Relaxed structures from a DFT study of C on Si's site next to interstitial Cl in Si (Fd-3m)

They can include metastable forms and reference structures, such as a clean host or a free molecule. Learned potentials proposed many of the starting structures, and made any amorphous part.

A periodic cell (CClSi215, charge -1), relaxed in HSE06:
217
Lattice="16.3327 0 0 0 0 16.3327 0 -16.3327 0" pbc="T T T"
Si 0.705 -4.641 0.516
Si 3.279 -2.067 0.516
Si 6.109 -15.664 0.67
Si 11.509 -15.617 0.717
Si 3.375 -12.965 0.664
Si 8.81 -12.912 0.685
Si 14.255 -12.871 0.717
Si 0.679 -10.202 0.68
Si 6.105 -10.206 0.671
Si 11.55 -10.172 0.685
Si 3.399 -7.472 0.662
Si 8.844 -7.467 0.671
Si 14.302 -7.471 0.67
Si 6.11 -4.761 0.662
Si 11.603 -4.737 0.664
Si 8.84 -2.041 0.68
Si 0.609 -15.468 0.866
Si 14.106 -1.972 0.865
Si 4.75 -14.301 2.033
Si 2.032 -11.576 2.036
Si 7.458 -11.556 2.049
Si 4.747 -8.839 2.032
Si 10.194 -8.82 2.049
Si 15.652 -8.832 2.037
Si 7.477 -6.109 2.032
Si 12.939 -6.112 2.033
Si 2.021 -6.045 1.951
Si 4.683 -3.383 1.951
Si 10.214 -3.394 2.036
Si 15.659 -3.359 1.99
Si 1.996 -0.688 1.99
Si 7.47 -0.682 2.037
Si 10.157 -14.263 2.071
Si 12.901 -11.519 2.071
Si 15.594 -14.145 2.188
Si 12.784 -0.623 2.188
Si 3.375 -15.67 3.369
Si 8.81 -15.649 3.422
Si 6.101 -12.931 3.403
Si 11.552 -12.914 3.42
Si 3.396 -10.21 3.389
Si 8.838 -10.2 3.402
Si 14.287 -10.172 3.422
Si 6.123 -7.485 3.386
Si 11.569 -7.463 3.403
Si 0.688 -7.44 3.354
Si 3.391 -4.753 3.365
Si 8.848 -4.758 3.389
Si 14.308 -4.737 3.369
Si 6.078 -2.05 3.354
Si 0.668 -2.03 3.394
Si 14.255 -15.617 3.463
Si 0.673 -12.845 3.489
Si 11.483 -2.035 3.489
Si 2.033 -8.835 4.732
Si 4.758 -6.12 4.732
Si 15.654 -6.109 4.743
Si 2.037 -3.399 4.745
Si 7.473 -3.395 4.732
Si 4.747 -0.683 4.743
Si 2.032 -14.298 4.758
Si 7.458 -14.285 4.777
Si 12.901 -14.263 4.815
Si 4.747 -11.57 4.764
Si 10.194 -11.556 4.778
Si 15.633 -11.514 4.82
Si 7.479 -8.841 4.761
Si 12.923 -8.82 4.777
Si 10.208 -6.109 4.764
Si 12.936 -3.394 4.758
Si 10.152 -0.663 4.82
Si 15.644 -0.673 4.77
Si 0.679 -15.654 6.132
Si 6.105 -15.663 6.127
Si 3.396 -12.945 6.123
Si 8.838 -12.931 6.134
Si 0.689 -10.187 6.146
Si 6.123 -10.215 6.119
Si 11.569 -10.2 6.134
Si 3.41 -7.498 6.094
Si 8.853 -7.485 6.119
Si 14.301 -7.467 6.127
Si 0.685 -4.764 6.113
Si 6.136 -4.772 6.094
Si 11.583 -4.758 6.123
Si 8.825 -2.051 6.146
Si 3.402 -2.047 6.113
Si 14.292 -2.041 6.132
Si 11.55 -15.649 6.161
Si 14.287 -12.912 6.161
Si 4.747 -14.302 7.495
Si 10.194 -14.285 7.514
Si 15.652 -14.297 7.501
Si 2.033 -11.602 7.499
Si 7.479 -11.572 7.492
Si 12.923 -11.556 7.514
Si 4.763 -8.858 7.475
Si 10.21 -8.841 7.492
Si 15.653 -8.846 7.488
Si 2.051 -6.146 7.453
Si 7.496 -6.125 7.475
Si 12.94 -6.109 7.495
Si 4.784 -3.413 7.453
Si 10.24 -3.395 7.499
Si 15.661 -3.406 7.486
Si 2.044 -0.691 7.486
Si 7.484 -0.683 7.488
Si 12.935 -0.682 7.501
Si 6.123 -12.948 8.849
Si 3.41 -10.24 8.836
Si 8.853 -10.215 8.848
Si 0.7 -7.513 8.821
Si 6.14 -7.502 8.832
Si 11.586 -7.485 8.849
Si 3.435 -4.797 8.792
Si 8.878 -4.772 8.836
Si 0.699 -2.061 8.85
Si 6.151 -2.062 8.821
Si 3.399 -15.672 8.862
Si 8.844 -15.663 8.867
Si 14.302 -15.664 8.863
Si 0.688 -12.98 8.894
Si 11.569 -12.931 8.871
Si 14.301 -10.206 8.867
Si 14.31 -4.761 8.862
Si 11.618 -2.05 8.894
Si 7.477 -14.302 10.225
Si 12.939 -14.301 10.222
Si 4.758 -11.601 10.214
Si 10.208 -11.57 10.225
Si 15.654 -11.591 10.225
Si 2.051 -8.881 10.188
Si 7.496 -8.858 10.209
Si 12.94 -8.839 10.225
Si 15.673 -6.168 10.166
Si 4.783 -6.145 10.188
Si 10.239 -6.12 10.214
Si 2.092 -3.455 10.15
Si 7.519 -3.413 10.188
Si 4.806 -0.703 10.166
Si 10.229 -0.683 10.225
Si 15.667 -0.696 10.219
Si 2.021 -14.382 10.289
Si 13.02 -3.383 10.289
Si 3.435 -7.541 11.537
Si 0.76 -4.856 11.477
Si 6.179 -4.797 11.537
Si 3.494 -2.122 11.477
Si 6.11 -15.672 11.573
Si 11.603 -15.67 11.597
Si 3.391 -12.969 11.581
Si 14.308 -12.965 11.597
Si 8.848 -12.945 11.575
Si 0.685 -10.221 11.57
Si 6.136 -10.24 11.562
Si 11.583 -10.21 11.575
Si 8.878 -7.498 11.562
Si 14.31 -7.472 11.573
Si 11.607 -4.753 11.581
Si 8.859 -2.047 11.57
Si 0.705 -15.818 11.693
Si 14.456 -2.067 11.693
Si 10.214 -14.298 12.94
Si 2.037 -11.589 12.934
Si 7.473 -11.602 12.939
Si 12.936 -11.576 12.94
Si 4.784 -8.881 12.92
Si 10.24 -8.835 12.939
Si 15.661 -8.848 12.928
Si 2.093 -6.183 12.879
Si 7.519 -6.146 12.92
Si 4.821 -3.455 12.879
Si 10.227 -3.399 12.934
Si 16.078 -3.397 12.937
Si 2.035 -1.108 12.937
Si 7.486 -0.691 12.928
Si 4.683 -14.382 12.951
Si 15.659 -14.344 12.975
Si 13.02 -6.045 12.951
Si 12.982 -0.688 12.975
C 1.433 -2.795 13.539
Si 3.494 -4.856 14.212
Si 3.279 -15.818 14.267
Si 8.84 -15.654 14.292
Si 6.078 -12.98 14.283
Si 0.668 -12.94 14.304
Si 11.483 -12.845 14.298
Si 3.402 -10.221 14.287
Si 8.825 -10.187 14.283
Si 14.292 -10.202 14.292
Si 0.699 -7.484 14.272
Si 6.151 -7.513 14.272
Si 11.618 -7.44 14.283
Si 8.859 -4.764 14.287
Si 14.456 -4.641 14.267
Si 6.122 -2.061 14.273
Si 11.578 -2.03 14.304
Si 14.106 -15.468 14.362
Cl 16.327 -1.354 14.978
Si 2.035 -3.397 15.226
Si 1.996 -14.344 15.646
Si 2.044 -8.848 15.643
Si 4.806 -6.168 15.631
Si 15.667 -6.115 15.638
Si 7.486 -3.406 15.643
Si 12.982 -3.359 15.646
Si 4.752 -0.696 15.638
Si 7.47 -14.297 15.652
Si 12.783 -14.145 15.71
Si 4.747 -11.591 15.651
Si 15.644 -11.563 15.66
Si 10.152 -11.514 15.671
Si 7.484 -8.846 15.651
Si 12.935 -8.832 15.652
Si 10.229 -6.109 15.651
Si 10.201 -0.673 15.66
Si 15.146 -0.176 16.158

A periodic cell (CClSi215, net moment 1 μB), relaxed in HSE06:
217
Lattice="16.3327 0 0 0 0 16.3327 0 -16.3327 0" pbc="T T T"
Si 0.682 -15.653 0.683
Si 6.095 -15.653 0.713
Si 11.569 -15.653 0.693
Si 3.392 -12.933 0.691
Si 8.853 -12.933 0.711
Si 14.293 -12.932 0.692
Si 0.675 -10.213 0.681
Si 6.122 -10.211 0.685
Si 11.57 -10.206 0.705
Si 3.399 -7.489 0.675
Si 8.847 -7.483 0.688
Si 14.298 -7.506 0.686
Si 0.682 -4.764 0.674
Si 6.126 -4.763 0.679
Si 11.571 -4.764 0.687
Si 3.408 -2.045 0.668
Si 8.845 -2.041 0.683
Si 14.295 -2.045 0.681
Si 15.656 -14.294 2.05
Si 2.033 -11.567 2.043
Si 4.762 -8.847 2.042
Si 12.928 -6.159 2.024
Si 2.04 -6.128 2.038
Si 7.486 -6.122 2.045
Si 4.767 -3.402 2.039
Si 10.205 -3.401 2.044
Si 15.66 -3.397 2.048
Si 2.054 -0.683 2.032
Si 7.489 -0.676 2.049
Si 12.934 -0.687 2.042
Si 4.74 -14.291 2.072
Si 10.239 -14.289 2.081
Si 7.485 -11.569 2.056
Si 12.936 -11.576 2.062
Si 15.648 -8.879 2.067
Si 10.204 -8.846 2.057
Si 3.381 -15.658 3.426
Si 8.857 -15.654 3.414
Si 14.302 -15.669 3.404
Si 0.682 -12.926 3.407
Si 6.127 -12.934 3.414
Si 3.403 -10.212 3.398
Si 8.855 -10.217 3.419
Si 0.685 -7.499 3.398
Si 6.129 -7.489 3.405
Si 11.574 -7.501 3.42
Si 3.407 -4.767 3.399
Si 8.85 -4.765 3.407
Si 14.304 -4.816 3.355
Si 0.7 -2.019 3.411
Si 6.13 -2.042 3.405
Si 11.572 -2.047 3.4
Si 11.629 -12.944 3.465
Si 14.298 -10.257 3.454
Si 12.927 -3.486 4.682
Si 2.024 -14.281 4.779
Si 7.496 -14.292 4.775
Si 13.026 -14.309 4.842
Si 4.765 -11.567 4.762
Si 10.226 -11.583 4.781
Si 15.654 -11.642 4.84
Si 2.044 -8.855 4.76
Si 7.49 -8.851 4.771
Si 12.933 -8.874 4.785
Si 4.768 -6.127 4.765
Si 10.209 -6.129 4.77
Si 15.657 -6.142 4.757
Si 2.049 -3.402 4.76
Si 7.494 -3.399 4.77
Si 4.768 -0.68 4.763
Si 10.227 -0.673 4.776
Si 15.683 -0.643 4.788
Si 14.349 -2.18 5.969
Si 6.128 -15.652 6.128
Si 11.615 -15.67 6.14
Si 3.406 -12.928 6.114
Si 8.865 -12.939 6.143
Si 0.686 -10.219 6.12
Si 6.123 -10.213 6.123
Si 3.408 -7.499 6.118
Si 8.861 -7.499 6.129
Si 14.296 -7.497 6.127
Si 0.699 -4.786 6.114
Si 6.126 -4.758 6.125
Si 11.576 -4.768 6.123
Si 3.386 -2.015 6.118
Si 8.862 -2.035 6.129
Si 0.582 -15.498 6.227
Si 11.619 -10.278 6.158
Si 14.525 -13.148 6.326
Si 13.075 -0.805 7.29
C 15.796 -14.293 7.353
Si 4.759 -14.292 7.481
Si 10.235 -14.283 7.524
Si 13.003 -11.669 7.537
Si 1.981 -11.638 7.472
Si 7.481 -11.569 7.488
Si 4.741 -8.875 7.486
Si 10.231 -8.871 7.491
Si 15.655 -8.861 7.485
Si 2.052 -6.142 7.481
Si 7.492 -6.125 7.487
Si 12.936 -6.129 7.483
Si 4.753 -3.389 7.482
Si 10.248 -3.369 7.491
Si 15.679 -3.422 7.464
Si 7.494 -0.677 7.488
Si 2.004 -0.634 7.47
Si 15.052 -15.941 8.112
Si 0.506 -13.15 8.598
Si 3.407 -15.666 8.838
Si 6.115 -12.928 8.845
Si 3.358 -10.254 8.836
Si 8.757 -10.121 8.841
Si 0.68 -7.495 8.843
Si 6.087 -7.469 8.838
Si 11.57 -7.484 8.847
Si 3.412 -4.775 8.837
Si 14.303 -4.762 8.834
Si 8.866 -4.748 8.839
Si 0.738 -2.082 8.828
Si 6.129 -2.04 8.844
Si 11.661 -1.987 8.814
Si 8.846 -15.638 8.853
Si 11.387 -12.73 8.921
Si 14.282 -10.21 8.853
Cl 13.21 -14.949 8.97
Si 1.976 -14.302 10.115
Si 15.641 -11.665 10.099
Si 15.735 -0.678 10.129
Si 7.475 -14.283 10.213
Si 4.747 -11.571 10.202
Si 2.03 -8.867 10.199
Si 7.427 -8.793 10.22
Si 12.924 -8.843 10.213
Si 4.752 -6.119 10.208
Si 10.21 -6.117 10.206
Si 15.653 -6.127 10.201
Si 2.066 -3.434 10.202
Si 7.497 -3.396 10.204
Si 12.943 -3.394 10.194
Si 4.765 -0.685 10.206
Si 10.244 -0.65 10.189
Si 10.054 -11.416 10.261
Si 12.507 -13.85 10.658
Si 0.686 -15.651 11.544
Si 3.35 -12.94 11.513
Si 0.664 -10.278 11.508
Si 14.291 -1.979 11.508
Si 6.116 -15.651 11.569
Si 8.796 -12.903 11.595
Si 6.094 -10.196 11.571
Si 11.545 -10.167 11.591
Si 3.384 -7.489 11.562
Si 8.835 -7.466 11.571
Si 14.291 -7.486 11.566
Si 0.672 -4.757 11.563
Si 6.124 -4.756 11.564
Si 11.578 -4.753 11.562
Si 3.401 -2.045 11.562
Si 8.873 -2.026 11.552
Si 11.443 -15.629 11.716
Si 14.319 -12.834 11.663
Si 4.729 -14.289 12.902
Si 15.65 -14.307 12.931
Si 2.03 -11.582 12.912
Si 15.647 -8.883 12.893
Si 4.742 -8.839 12.936
Si 2.027 -6.124 12.924
Si 7.478 -6.112 12.935
Si 12.932 -6.119 12.928
Si 4.76 -3.4 12.927
Si 10.213 -3.396 12.925
Si 15.639 -3.365 12.896
Si 2.038 -0.677 12.919
Si 7.489 -0.676 12.923
Si 12.932 -0.66 12.933
Si 10.102 -14.254 13.031
Si 7.444 -11.549 12.953
Si 12.904 -11.508 12.988
Si 10.19 -8.817 12.953
Si 3.397 -15.653 14.285
Si 14.288 -15.647 14.305
Si 0.677 -12.937 14.287
Si 6.086 -12.929 14.295
Si 11.553 -12.916 14.323
Si 3.383 -10.212 14.286
Si 8.835 -10.2 14.304
Si 14.288 -10.177 14.322
Si 0.671 -7.505 14.269
Si 6.118 -7.482 14.292
Si 11.567 -7.467 14.305
Si 3.398 -4.767 14.283
Si 8.846 -4.753 14.291
Si 14.294 -4.749 14.276
Si 0.676 -2.036 14.279
Si 6.127 -2.041 14.283
Si 11.572 -2.035 14.29
Si 8.78 -15.651 14.355
Si 2.028 -8.849 15.648
Si 15.648 -6.132 15.641
Si 2.038 -3.402 15.641
Si 4.766 -0.677 15.646
Si 2.04 -14.293 15.653
Si 7.44 -14.279 15.699
Si 12.926 -14.286 15.665
Si 4.743 -11.566 15.661
Si 10.196 -11.555 15.679
Si 15.647 -11.574 15.652
Si 7.477 -8.84 15.661
Si 12.921 -8.835 15.671
Si 4.759 -6.122 15.651
Si 10.202 -6.112 15.66
Si 7.484 -3.396 15.652
Si 12.931 -3.403 15.653
Si 10.205 -0.674 15.659
Si 15.655 -0.681 15.654

A periodic cell (CClSi215, charge +1), relaxed in HSE06:
217
Lattice="16.3327 0 0 0 0 16.3327 0 -16.3327 0" pbc="T T T"
Si 0.684 -15.654 0.68
Si 6.092 -15.654 0.717
Si 11.568 -15.652 0.689
Si 3.393 -12.933 0.69
Si 8.852 -12.931 0.71
Si 14.292 -12.932 0.688
Si 0.674 -10.214 0.679
Si 6.122 -10.21 0.684
Si 11.57 -10.203 0.704
Si 3.4 -7.49 0.673
Si 8.847 -7.483 0.686
Si 14.299 -7.507 0.683
Si 0.684 -4.765 0.671
Si 6.127 -4.765 0.676
Si 11.571 -4.765 0.683
Si 3.411 -2.048 0.664
Si 8.846 -2.042 0.68
Si 14.295 -2.047 0.676
Si 15.656 -14.297 2.044
Si 2.035 -11.568 2.042
Si 4.762 -8.847 2.04
Si 12.928 -6.161 2.02
Si 2.041 -6.131 2.035
Si 7.486 -6.124 2.043
Si 4.769 -3.405 2.035
Si 10.205 -3.404 2.04
Si 15.66 -3.398 2.043
Si 2.056 -0.686 2.025
Si 7.491 -0.677 2.048
Si 12.933 -0.69 2.035
Si 4.738 -14.29 2.074
Si 10.237 -14.29 2.077
Si 7.485 -11.568 2.055
Si 12.936 -11.576 2.058
Si 15.647 -8.884 2.067
Si 10.204 -8.845 2.055
Si 14.307 -4.82 3.349
Si 3.382 -15.667 3.424
Si 8.858 -15.653 3.413
Si 14.298 -15.67 3.395
Si 0.678 -12.93 3.405
Si 6.128 -12.935 3.413
Si 3.404 -10.213 3.397
Si 8.855 -10.215 3.418
Si 0.686 -7.504 3.395
Si 6.13 -7.49 3.402
Si 11.575 -7.502 3.418
Si 3.41 -4.771 3.394
Si 8.85 -4.767 3.404
Si 0.707 -2.025 3.404
Si 6.132 -2.046 3.401
Si 11.573 -2.048 3.394
Si 11.623 -12.939 3.456
Si 14.296 -10.264 3.458
Si 12.925 -3.491 4.673
Si 2.03 -14.278 4.773
Si 7.496 -14.292 4.775
Si 13.018 -14.312 4.826
Si 15.657 -11.65 4.846
Si 4.766 -11.568 4.759
Si 10.225 -11.582 4.778
Si 2.045 -8.859 4.758
Si 7.489 -8.851 4.769
Si 12.933 -8.877 4.784
Si 4.769 -6.13 4.763
Si 10.21 -6.131 4.767
Si 15.658 -6.148 4.752
Si 2.051 -3.41 4.754
Si 7.495 -3.402 4.766
Si 4.772 -0.682 4.761
Si 10.226 -0.679 4.772
Si 15.685 -0.645 4.772
Si 14.368 -2.198 5.952
Si 6.131 -15.654 6.126
Si 11.615 -15.664 6.13
Si 3.41 -12.931 6.116
Si 8.864 -12.937 6.141
Si 0.685 -10.221 6.121
Si 6.123 -10.214 6.122
Si 3.41 -7.504 6.116
Si 8.861 -7.5 6.127
Si 14.296 -7.5 6.123
Si 0.706 -4.798 6.106
Si 6.125 -4.757 6.121
Si 11.578 -4.77 6.119
Si 3.384 -2.019 6.109
Si 8.861 -2.037 6.126
Si 0.592 -15.489 6.209
Si 11.619 -10.281 6.156
Si 14.505 -13.166 6.32
Si 13.097 -0.813 7.256
C 15.774 -14.34 7.379
Si 4.764 -14.294 7.481
Si 10.233 -14.282 7.524
Si 13.004 -11.671 7.542
Si 1.978 -11.645 7.469
Si 7.481 -11.57 7.487
Si 4.741 -8.878 7.485
Si 10.23 -8.872 7.49
Si 15.656 -8.861 7.483
Si 2.056 -6.148 7.479
Si 7.494 -6.122 7.485
Si 12.936 -6.134 7.479
Si 4.754 -3.386 7.48
Si 10.254 -3.366 7.483
Si 15.683 -3.443 7.458
Si 7.496 -0.678 7.486
Si 2.013 -0.634 7.466
Si 14.918 -15.833 8.237
Si 0.515 -13.162 8.618
Si 3.41 -15.665 8.839
Si 6.118 -12.928 8.845
Si 3.356 -10.258 8.837
Si 8.754 -10.119 8.84
Si 0.682 -7.497 8.841
Si 6.086 -7.467 8.836
Si 11.57 -7.486 8.845
Si 3.412 -4.774 8.832
Si 14.303 -4.772 8.831
Si 8.87 -4.744 8.838
Si 0.746 -2.095 8.811
Si 6.132 -2.041 8.842
Si 11.674 -1.985 8.811
Si 8.846 -15.638 8.852
Si 11.381 -12.721 8.924
Si 14.284 -10.209 8.851
Cl 13.103 -15.033 9.03
Si 1.992 -14.3 10.123
Si 15.643 -11.661 10.097
Si 15.766 -0.677 10.126
Si 7.476 -14.282 10.213
Si 4.751 -11.569 10.202
Si 2.032 -8.867 10.198
Si 7.426 -8.79 10.219
Si 12.924 -8.843 10.211
Si 4.752 -6.116 10.206
Si 10.212 -6.117 10.204
Si 15.655 -6.131 10.199
Si 2.07 -3.432 10.202
Si 7.499 -3.394 10.202
Si 12.945 -3.4 10.186
Si 4.77 -0.686 10.204
Si 10.249 -0.643 10.187
Si 10.048 -11.409 10.267
Si 12.484 -13.816 10.699
Si 3.36 -12.933 11.519
Si 0.669 -10.275 11.509
Si 8.876 -2.024 11.549
Si 14.281 -1.972 11.49
Si 0.701 -15.64 11.552
Si 6.118 -15.65 11.568
Si 8.79 -12.899 11.598
Si 6.094 -10.191 11.571
Si 11.544 -10.162 11.591
Si 3.385 -7.487 11.56
Si 8.836 -7.464 11.57
Si 14.291 -7.487 11.564
Si 0.671 -4.756 11.558
Si 6.127 -4.756 11.562
Si 11.578 -4.754 11.56
Si 3.406 -2.044 11.561
Si 11.424 -15.617 11.735
Si 14.33 -12.832 11.664
Si 4.733 -14.289 12.904
Si 15.652 -14.309 12.937
Si 2.032 -11.58 12.914
Si 15.647 -8.883 12.892
Si 4.741 -8.836 12.935
Si 2.027 -6.123 12.921
Si 7.479 -6.111 12.934
Si 12.933 -6.119 12.924
Si 4.762 -3.403 12.926
Si 10.214 -3.395 12.923
Si 15.641 -3.355 12.887
Si 2.045 -0.68 12.923
Si 7.489 -0.676 12.921
Si 12.932 -0.65 12.928
Si 10.084 -14.246 13.047
Si 7.441 -11.545 12.955
Si 12.899 -11.508 12.987
Si 10.189 -8.814 12.954
Si 3.401 -15.651 14.286
Si 14.288 -15.648 14.307
Si 0.681 -12.935 14.288
Si 6.086 -12.927 14.297
Si 11.549 -12.914 14.327
Si 3.384 -10.21 14.287
Si 8.835 -10.198 14.303
Si 14.288 -10.179 14.319
Si 0.671 -7.504 14.266
Si 6.119 -7.482 14.29
Si 11.567 -7.465 14.303
Si 3.399 -4.769 14.281
Si 8.847 -4.752 14.288
Si 14.293 -4.743 14.268
Si 0.678 -2.036 14.279
Si 6.128 -2.042 14.28
Si 11.572 -2.034 14.285
Si 8.77 -15.653 14.363
Si 2.028 -8.848 15.648
Si 4.759 -6.123 15.649
Si 15.649 -6.129 15.636
Si 2.04 -3.405 15.638
Si 7.485 -3.398 15.649
Si 12.931 -3.402 15.648
Si 4.769 -0.678 15.644
Si 2.041 -14.294 15.652
Si 7.434 -14.277 15.704
Si 12.924 -14.286 15.664
Si 4.742 -11.564 15.661
Si 10.194 -11.551 15.681
Si 15.647 -11.575 15.651
Si 7.477 -8.839 15.661
Si 12.92 -8.836 15.667
Si 10.202 -6.112 15.658
Si 10.204 -0.674 15.657
Si 15.656 -0.683 15.653

A periodic cell (CClSi215, net moment 1 μB), relaxed in HSE06:
217
Lattice="16.3327 0 0 0 0 16.3327 0 -16.3327 0" pbc="T T T"
Si 0.695 -4.669 0.526
Si 3.292 -2.058 0.529
Si 6.11 -15.662 0.67
Si 11.518 -15.624 0.708
Si 3.375 -12.962 0.666
Si 8.817 -12.917 0.682
Si 14.256 -12.87 0.717
Si 0.679 -10.204 0.679
Si 6.107 -10.21 0.671
Si 11.547 -10.176 0.684
Si 3.399 -7.479 0.662
Si 8.841 -7.471 0.671
Si 14.295 -7.481 0.672
Si 6.112 -4.757 0.663
Si 11.592 -4.749 0.664
Si 8.84 -2.042 0.676
Si 14.135 -2 0.821
Si 0.589 -15.423 0.909
Si 4.75 -14.3 2.032
Si 2.034 -11.571 2.038
Si 7.463 -11.561 2.046
Si 4.754 -8.84 2.032
Si 10.193 -8.822 2.047
Si 15.652 -8.836 2.037
Si 2.028 -6.057 1.959
Si 7.477 -6.11 2.031
Si 12.937 -6.116 2.031
Si 4.69 -3.383 1.959
Si 10.215 -3.394 2.032
Si 15.665 -3.365 1.992
Si 1.986 -0.674 1.992
Si 7.472 -0.682 2.034
Si 10.166 -14.267 2.065
Si 12.899 -11.52 2.067
Si 15.584 -14.106 2.226
Si 12.817 -0.629 2.155
Si 3.375 -15.666 3.37
Si 8.817 -15.65 3.415
Si 6.105 -12.932 3.4
Si 11.552 -12.915 3.417
Si 3.4 -10.208 3.389
Si 8.838 -10.202 3.4
Si 14.286 -10.175 3.421
Si 6.125 -7.484 3.387
Si 11.567 -7.466 3.401
Si 0.687 -7.445 3.356
Si 3.393 -4.753 3.366
Si 8.849 -4.757 3.387
Si 14.309 -4.744 3.367
Si 0.67 -2.028 3.393
Si 6.082 -2.046 3.357
Si 14.256 -15.615 3.462
Si 0.682 -12.821 3.511
Si 11.504 -2.034 3.467
Si 2.035 -8.835 4.734
Si 4.758 -6.12 4.733
Si 15.654 -6.112 4.742
Si 2.037 -3.4 4.742
Si 7.473 -3.395 4.732
Si 4.747 -0.681 4.742
Si 2.034 -14.294 4.761
Si 7.463 -14.286 4.772
Si 12.899 -14.265 4.812
Si 4.751 -11.571 4.761
Si 10.194 -11.557 4.775
Si 15.633 -11.498 4.834
Si 7.48 -8.843 4.759
Si 12.921 -8.822 4.775
Si 10.207 -6.111 4.761
Si 12.939 -3.396 4.751
Si 10.164 -0.665 4.804
Si 15.644 -0.672 4.768
Si 0.679 -15.653 6.128
Si 6.107 -15.661 6.122
Si 3.4 -12.943 6.124
Si 8.838 -12.932 6.13
Si 6.125 -10.215 6.117
Si 11.568 -10.201 6.131
Si 3.411 -7.497 6.094
Si 8.853 -7.487 6.116
Si 14.299 -7.469 6.125
Si 0.685 -4.765 6.109
Si 6.135 -4.772 6.094
Si 11.583 -4.759 6.117
Si 3.402 -2.047 6.108
Si 8.83 -2.049 6.137
Si 14.291 -2.041 6.126
Si 11.547 -15.648 6.156
Si 14.286 -12.911 6.157
Si 0.689 -10.173 6.159
Si 4.754 -14.3 7.492
Si 10.193 -14.285 7.51
Si 15.652 -14.295 7.496
Si 2.035 -11.598 7.497
Si 7.48 -11.573 7.489
Si 12.921 -11.557 7.51
Si 4.763 -8.859 7.473
Si 10.209 -8.843 7.489
Si 15.651 -8.834 7.498
Si 2.049 -6.146 7.451
Si 7.495 -6.127 7.472
Si 12.937 -6.112 7.49
Si 4.781 -3.412 7.452
Si 10.237 -3.397 7.491
Si 15.659 -3.407 7.478
Si 2.045 -0.69 7.478
Si 7.483 -0.682 7.482
Si 12.931 -0.683 7.493
Si 6.125 -12.945 8.848
Si 3.411 -10.238 8.835
Si 8.853 -10.216 8.845
Si 0.699 -7.499 8.834
Si 6.141 -7.505 8.828
Si 11.583 -7.487 8.845
Si 3.435 -4.802 8.789
Si 8.877 -4.774 8.83
Si 0.696 -2.06 8.839
Si 6.147 -2.062 8.821
Si 3.399 -15.67 8.853
Si 8.84 -15.661 8.861
Si 14.295 -15.66 8.851
Si 0.687 -12.976 8.887
Si 11.567 -12.931 8.866
Si 14.299 -10.207 8.863
Si 14.306 -4.759 8.854
Si 11.61 -2.048 8.883
Si 2.086 -3.455 10.141
Si 7.477 -14.301 10.222
Si 12.937 -14.301 10.216
Si 4.758 -11.599 10.212
Si 10.207 -11.571 10.221
Si 15.654 -11.59 10.22
Si 2.049 -8.881 10.186
Si 7.495 -8.86 10.205
Si 12.937 -8.842 10.22
Si 15.663 -6.154 10.178
Si 4.783 -6.149 10.183
Si 10.234 -6.124 10.208
Si 7.518 -3.414 10.182
Si 4.804 -0.695 10.167
Si 10.221 -0.684 10.216
Si 15.662 -0.694 10.2
Si 2.028 -14.373 10.275
Si 13.004 -3.39 10.272
Si 3.435 -7.543 11.53
Si 0.75 -4.841 11.491
Si 6.181 -4.804 11.528
Si 3.499 -2.13 11.466
Si 6.112 -15.669 11.575
Si 11.592 -15.668 11.583
Si 3.393 -12.966 11.579
Si 14.309 -12.965 11.588
Si 8.849 -12.945 11.575
Si 0.685 -10.223 11.567
Si 6.135 -10.238 11.561
Si 11.583 -10.215 11.573
Si 8.877 -7.502 11.558
Si 14.306 -7.478 11.573
Si 11.598 -4.757 11.575
Si 8.856 -2.049 11.564
Si 0.695 -15.806 11.663
Si 14.428 -2.052 11.66
Si 4.69 -14.373 12.949
Si 10.215 -14.3 12.938
Si 2.037 -11.59 12.932
Si 7.473 -11.6 12.937
Si 12.939 -11.581 12.937
Si 4.781 -8.88 12.92
Si 15.659 -8.854 12.925
Si 10.237 -8.841 12.935
Si 2.086 -6.192 12.877
Si 7.518 -6.15 12.918
Si 13.004 -6.06 12.942
Si 4.831 -3.457 12.875
Si 10.219 -3.404 12.928
Si 15.989 -3.389 12.943
Si 2.041 -1.058 12.912
Si 7.488 -0.692 12.925
Si 15.665 -14.34 12.967
Si 12.962 -0.694 12.959
C 1.28 -2.676 13.656
Si 3.499 -4.866 14.202
Si 3.292 -15.803 14.274
Si 8.84 -15.656 14.29
Si 14.135 -15.511 14.332
Si 6.082 -12.975 14.286
Si 0.67 -12.939 14.304
Si 11.504 -12.865 14.298
Si 3.402 -10.224 14.285
Si 8.83 -10.195 14.283
Si 14.291 -10.206 14.291
Si 0.696 -7.493 14.273
Si 6.147 -7.512 14.27
Si 11.61 -7.449 14.284
Si 8.856 -4.768 14.283
Si 14.428 -4.672 14.28
Si 6.125 -2.06 14.272
Si 11.569 -2.036 14.296
Cl 0.404 -1.142 15.191
Si 2.041 -3.42 15.274
Si 2.045 -8.854 15.642
Si 12.931 -8.839 15.649
Si 4.804 -6.166 15.638
Si 10.221 -6.116 15.648
Si 15.662 -6.132 15.638
Si 7.488 -3.407 15.64
Si 12.962 -3.373 15.638
Si 4.758 -0.696 15.636
Si 1.986 -14.34 15.658
Si 7.472 -14.298 15.65
Si 12.817 -14.177 15.703
Si 4.747 -11.59 15.651
Si 15.644 -11.564 15.66
Si 10.164 -11.528 15.667
Si 7.484 -8.85 15.65
Si 10.201 -0.675 15.657
Si 15.171 -0.186 16.146
